BEEF-vdW on rescaled rev-vdW-DF2 geometries predicts that outdiffusion of oxygen at the Mo$_{3}$Si(110) surface with Si termination (1.5 O nm⁻², initial state: lowest-energy site 2.15–4.3 Å deep, final state: lowest-energy site ≤ 2.15 Å deep) (remark: not checked against measurements; not the effective barrier, as the route passes a lower minimum that would trap the atom) has a transition-state energy relative to the initial state, excluding zero-point energy of 0.52 eV. r2SCAN+rVV10 on rescaled rev-vdW-DF2 geometries gives outward O diffusion at Ir(111) (1.7 O nm⁻², initial state: lowest-energy site 2.15–4.3 Å deep, final state: lowest-energy site ≤ 2.15 Å deep) (remark: not checked against measurements; magnetic, but relaxed without spin; the saddle leads to a state with a displaced host atom; not the effective barrier, as the route passes a lower minimum that would trap the atom) a transition-state energy relative to the initial state, excluding zero-point energy of 2.23 eV. r2SCAN+rVV10 on rescaled rev-vdW-DF2 geometries gives hydrogen ingress at the Co/Si-terminated (110) face of CoSi$_{2}$ (1.2 × 10¹⁴ H atoms/cm², migration from the most favorable site no deeper than 2.15 Å to the most favorable one 2.15–4.3 Å deep) (remark: not checked against measurements; not the effective barrier, as the route passes a lower minimum that would trap the atom) a transition-state energy relative to the initial state, excluding zero-point energy of 0.20 eV. BEEF-vdW on rescaled rev-vdW-DF2 geometries gives O migration toward the surface in the N-terminated ε-phase TaN(10$\bar{1}$1) slab (8 O adatoms per cell (9.5 nm⁻²), the most weakly bound one resurfacing from its preferred site at most 2.15 Å deep to its preferred surface site while the rest remain adsorbed) (remark: not checked against measurements; the layer reconstructs the surface, and other reconstructions may be lower; a whole plane shifted sideways, so it may depend on the slab's size; the highest saddle may be that of a move along the surface; the saddle leads to a state with a displaced host atom; not the effective barrier, as the route passes a lower minimum that would trap the atom) a transition-state energy relative to the initial state, excluding zero-point energy of 1.76 eV. RPBE on rescaled rev-vdW-DF2 geometries predicts that outdiffusion of chlorine at the NiSi$_{2}$(111) surface with Si termination (θ_Cl = 2.0 nm⁻², IS: lowest subsurface minimum at depth ≤ 2.58 Å, FS: lowest on-surface minimum) (remark: not checked against measurements; a host atom moved far off its site; metastable, as a structure with a displaced host atom lies over 1 eV lower; a lower route may have been missed; the saddle leads to a state with a displaced host atom; not the effective barrier, as the route passes a lower minimum that would trap the atom) has a transition-state energy relative to the initial state, excluding zero-point energy of 0.02 eV. r2SCAN+rVV10 on rescaled rev-vdW-DF2 geometries predicts that oxygen ingress at the Ni/Si-terminated (010) face of NiSi (axes b < a < c, the most weakly bound atom of an adsorbed layer of 5.2 O atoms/nm² (3 per cell), with the others left on the surface, from its most stable site up to 2.15 Å deep to that 2.15 to 4.3 Å deep) (remark: not checked against measurements; a whole plane shifted sideways, so it may depend on the slab's size; metastable, as a structure with a displaced host atom lies lower; the saddle leads to a state with a displaced host atom; not the effective barrier, as the route passes a lower minimum that would trap the atom) has a transition-state energy relative to the initial state, excluding zero-point energy of 1.92 eV. r2SCAN+rVV10 on rescaled rev-vdW-DF2 geometries predicts that inward transport of oxygen atoms at the (100)-oriented copper surface (weakest-bound of 3 O adatoms per supercell (5.1 atoms/nm²), from its preferred subsurface site in the top 2.15 Å to its preferred site 2.15 to 4.3 Å below the surface, others still adsorbed) (remark: not checked against measurements; not the effective barrier, as the route passes a lower minimum that would trap the atom) has a transition-state energy relative to the initial state, excluding zero-point energy of 1.05 eV. rev-vdW-DF2 predicts that outward O diffusion at Ru(10$\bar{1}$0) (4.3 at./nm² of adsorbed O (3 per simulation cell), weakest-bound atom migrating from the deeper (2.15–4.3 Å) to the shallower (≤ 2.15 Å) subsurface region, most stable site in each, others as surface spectators) (remark: not checked against measurements; not the effective barrier, as the route passes a lower minimum that would trap the atom) has a transition-state energy relative to the initial state, excluding zero-point energy of 1.43 eV. RPBE on rescaled rev-vdW-DF2 geometries gives inward diffusion of N at the Al/Rh-terminated RhAl(110) surface (the most weakly bound atom of an adsorbed layer of 5.3 N atoms/nm² (4 per cell), with the others left on the surface, from its most stable site up to 2.15 Å deep to that 2.15 to 4.3 Å deep) (remark: not checked against measurements; not the effective barrier, as the route passes a lower minimum that would trap the atom) a transition-state energy relative to the initial state, excluding zero-point energy of 1.66 eV. RPBE on rescaled rev-vdW-DF2 geometries gives hydrogen ingress at the Co/Si-terminated (100) face of CoSi (1.3 × 10¹⁴ H atoms/cm², migration from the most favorable site no deeper than 2.15 Å to the most favorable one 2.15–4.3 Å deep) (remark: not checked against measurements; not the effective barrier, as the route passes a lower minimum that would trap the atom) a transition-state energy relative to the initial state, excluding zero-point energy of 0.46 eV. RPBE on rescaled rev-vdW-DF2 geometries predicts that O out-diffusion at the Si-terminated tetragonal MoSi$_{2}$(112) surface (4 O adatoms per cell (4.8 nm⁻²), the most weakly bound one resurfacing from its preferred site at most 2.15 Å deep to its preferred surface site while the rest remain adsorbed) (remark: not checked against measurements; a lower route may have been missed; not the effective barrier, as the route passes a lower minimum that would trap the atom) has a transition-state energy relative to the initial state, excluding zero-point energy of 0.28 eV.